Calculations on one H2 molecule in fluorinated silicate glass (SiOF) containing 7 at.% F (Si36F8O68 cell) (at one cell's lowest site, centred 3.13 Å from the nearest atom of the undisturbed glass, closest contact H to O 2.97 Å) with PBE0-D3(BJ) on r2SCAN+rVV10 geometries (remark: not checked against measurements; the glass is a bond-switching model) yield a solution energy (from the free gas, negative if bound) of -0.14 eV.

Calculations on the gas-phase dissociative ionization e⁻ + SnMe2Et → SnMe2⁺ + C2H5 + 2 e⁻ with CCSD(T)//ωB97X-D3(BJ) (remark: not checked against measurements) yield a thermochemical threshold energy at 0 K of 9.25 eV.

Calculations on MoOBr_ads on molybdenum (111) with detailed balance with unit sticking on r2SCAN+rVV10//rev-vdW-DF2 (remark: the same calculation in rev-vdW-DF2 missed its lab check on binding energies) yield a log10 of the desorption rate constant in s⁻¹ (200 °C) of -55.9, a log10 of the desorption rate constant in s⁻¹ (300 °C) of -42.9 and a log10 of the desorption rate constant in s⁻¹ (400 °C) of -33.8.

Calculations on the reaction CH2CCCHCHC* → CHCCCHCHC* + H* on Ni/Si-terminated NiSi(111) with harmonic transition-state theory on optB88-vdW//rev-vdW-DF2 (remark: the same calculation in rev-vdW-DF2 missed its lab check on barriers) yield a log10 of the forward rate constant in s⁻¹ (200 °C) of -1.3, a log10 of the forward rate constant in s⁻¹ (300 °C) of 1.3, a log10 of the forward rate constant in s⁻¹ (400 °C) of 3.1 and a log10 of the backward rate constant in s⁻¹ (300 °C, per site at unit coverages) of 2.0.

Calculations on the reaction O-H* + Mo(cht)(CO)3 → O-Mo(CO)3(cht·H)* (Mo(cht)(CO)3 = tricarbonyl(cycloheptatriene)molybdenum) on β-Si3N4(0001) with 6.0 OH and 6.0 NH per nm² (1.50 nm² cell, gas at 10 Pa) with transition-state theory on rev-vdW-DF2//r2SCAN+rVV10 (remark: this method missed its lab check on sticking probabilities; the product can fall back, so it assumes a further step that takes 1 s; the slab has a lower form; with estimated vibrations) yield a log10 of the net rate per site in s⁻¹, ignoring competing reactions (150 °C) of -11.2, a log10 of the net rate per site in s⁻¹, ignoring competing reactions (250 °C) of -12.1, a log10 of the net rate per site in s⁻¹, ignoring competing reactions (350 °C) of -12.6 and a log10 of the net rate per site in s⁻¹, ignoring competing reactions (450 °C) of -13.0.

Calculations on the reaction RhCp(CO)2* + O* → Rh(cyclo[CCHCHCHCH])(CO)2* + OH* on Rh(111) precovered with 10.2 O per nm² (1.57 nm² cell) with harmonic transition-state theory on RPBE//rev-vdW-DF2 (remark: may be too fast, as any rise to the separated fragments isn't counted) yield a log10 of the forward rate constant in s⁻¹ (200 °C, per site at unit coverages) of -8.9, a log10 of the forward rate constant in s⁻¹ (300 °C, per site at unit coverages) of -5.1 and a log10 of the forward rate constant in s⁻¹ (400 °C, per site at unit coverages) of -2.4.

With DFT-r2SCAN, we obtain for AgCa [Cmcm] (remark: not checked against measurements) a Fermi surface area summed over both spins of 22.4 Å⁻², a mean Fermi velocity of 7.11 ×10⁵ m/s and a density of states at the Fermi level of 0.649 states/(eV atom).

Calculations on an isolated slab with 5 metal-atom layers built from bulk antipolar Pbca HfO2 in the (211) orientation (indexed on a 10.0 × 5.2 × 5.0 Å cell, at +1.5% biaxial strain, bare) with r2SCAN+rVV10 (remark: not checked against measurements) yield a surface energy (mean of both faces, relative to the equally strained crystal) of 1.70 J/m2, an energy relative to the bulk monoclinic (P21/c) phase without strain of 533.4 meV per cation, an energy of the equally strained crystal that it was cut from relative to the bulk monoclinic (P21/c) phase without strain of 43.6 meV per cation and a magnitude of the difference between its faces' vacuum levels of 0.00 eV.

With DFT-r2SCAN, we obtain for an O atom (bonded to 1 In, 2 Ga and 1 Zn; 3.80 Å from the defect) at an O vacancy holding one H (charge +1; as H on metal; the missing O was bonded to 1 In, 1 Ga and 1 Zn; nearest metals In at 1.9 Å, Ga at 2.3 Å, Zn at 2.4 Å, In at 2.8 Å and In at 3.4 Å) in amorphous InGaZnO4 (remark: not checked against measurements; a learned potential made the glass; without the cell's charged background, about 0.2 eV higher per unit of positive charge; with the core hole its sign may differ) an initial-state O 1s binding-energy shift (relative to its element's mean in the defect-free film) of 0.09 eV and an initial-state O 1s binding-energy shift (relative to the same atom without the defect) of -0.09 eV.

With CCSD(T)//ωB97X-D3(BJ), we obtain for the gas-phase protolysis SiCl4 + (CH3)3CNH2 → SiCl3NHC(CH3)3 + HCl a reaction enthalpy at 298 K of 6.6 kJ/mol.

With rev-vdW-DF2, we obtain for NH2NH adsorbed on Ru(0001) precovered with 1.9 (Cp) per nm² (1.59 nm² cell) a shortest bond from adsorbate N to surface Ru of 2.14 Å, a N-H bond length within the adsorbate of 1.03 Å and a N-N bond length within the adsorbate of 1.45 Å.

Calculations on the intrinsic I2 fault on the (0001) plane in ZnO [P6_3mc] (under 2% compressive biaxial strain in the plane, repeated every 48 Å) with DFT-r2SCAN (remark: not checked against measurements) yield a calculated band gap narrowing of 0.028 eV, a valence band edge relative to the perfect crystal's of 0.013 eV and a conduction band edge relative to the perfect crystal's of -0.015 eV.